First-principles data

According to r2SCAN, Pd5Sb (space group C2/m) has an average Bader volume of Pd of 15.8 Å3 and an average Bader volume of Sb of 16.2 Å3.
At the r2SCAN level, trigonal GaV3CN (space group P-3m1) shows an average Bader volume of V of 8.9 Å3, an average Bader volume of Ga of 18.0 Å3, an average Bader volume of C of 10.5 Å3 and an average Bader volume of N of 10.1 Å3.